DFT results

formula	symmetry	case	method	remark	principal ¹⁷O hyperfine value (smallest in size) [MHz]	principal ¹⁷O hyperfine value (middle in size) [MHz]	principal ¹⁷O hyperfine value (largest in size) [MHz]	core-polarization part of the isotropic ¹⁷O hyperfine coupling [MHz]
monoclinic hafnium oxide	-	N replacing O, charge 0, spin 1/2, on the O site with 3 Hf at a mean 2.08 Å, about C1 symmetry, nucleus: O with 3 Hf at 2.05 to 2.13 Å, 2.79 Å from the atom with the most spin	HSE	this charge is never the stable one	-2.18	-2.40	-15.6	3.53
α-quartz silica	P3₂21, No. 154	N replacing O adjacent to C replacing O, charge 0, spin 1/2, about C1 symmetry, nucleus: O with 2 Si at 1.61 to 1.62 Å, 2.81 Å from the atom with the most spin	HSE	-	-21.6	-21.8	-29.3	1.37